With HSE06@PBE, we obtain for ZrPtSe4 (P2/c) a theoretical electronic band gap of 0.84 eV.
With PBE0, we obtain for a two-dimensional structure of GeBiInTe4 (biaxial in-plane strain ε = +1%) a theoretical electronic band gap of 1.44 eV.
With PBEsol, we obtain for Ga5AlN6 (P31m) a theoretical electronic band gap of 2.26 eV.
With PBE, we obtain for ordered Cd0.5Zn0.5Te (R3m) a theoretical electronic band gap of 0.66 eV.